Calculated properties

cubic yttria, vacant O site paired with a substitutional N impurity at the O site, charge 0, spin 1/2, about C1 symmetry, nucleus: Y with 4 O at 2.19 to 2.38 Å and 1 N at 2.20 Å, 3.71 Å from the atom with the most spin by HSE06 (remark: hardly checked against measurements for such a metal; the orbital term is left out, and may be large; the isotropic part lacks core polarization) => ⁸⁹Y principal hyperfine coupling constant (smallest in magnitude) -11.4 MHz, ⁸⁹Y principal hyperfine coupling constant (intermediate in magnitude) -11.6 MHz, ⁸⁹Y hyperfine A-tensor eigenvalue of largest magnitude -22.3 MHz